orthorhombic Al4Ta3 (space group Immm) | DFT (r2SCAN) | average DOS within approximately ±0.2 eV of the Fermi level 0.468 states/eV per atom
tetragonal Ni2W (space group I4/mmm) | WC | mean atomic volume 12.1 Å3/atom